First-principles data

DFT-r2SCAN predicts that the Hᵢ defect in Ni₆RuZn in Fm3̄m has a binding energy of one added H atom of -0.11 eV, a volume that one added H atom takes up of 1.5 Å³, a change of the cell's net moment with one H atom added of -1.5 μB and a net moment lost on adding one H atom of 1.50 μB.